Calculated properties

Task: estimate the PBEsol (partly with r2SCAN force constants) + T-matrix and Boltzmann transport result for tantalum in an interstitial position (Ta_i) in 4H-carborundum [P63mc] (4H polytype, +3 charge state, free-carrier scattering neglected, directionally averaged) (remark: the same calculation in r2SCAN missed its lab check on dopants that give free carriers; the defect's scattering is probably a little low; rough, as it's largely extrapolated to long waves; from a small supercell, whose images affect the defect strongly).
Answer: 300 K lattice thermal conductivity at a defect density of 1E21 cm-3 27.4 W m-1 K-1

Q: What does PBEsol (partly with r2SCAN force constants) + T-matrix and Boltzmann transport give for ruthenium at the indium position (RuIn) in bixbyite indium sesquioxide (In site of S6 symmetry, q = +2, 3 unpaired e⁻, no free-carrier scattering, n_d = 1×10²⁰ cm⁻³) (remark: the same calculation in r2SCAN missed its lab check on dopants that give free carriers; leaves out scattering by the defect's spin or reorientation; the change in the bonds probably reaches beyond the atoms calculated)?
A: The lattice thermal conductivity κ_L at 300 K in the mass-only approximation for defect scattering is 12.8 W m-1 K-1.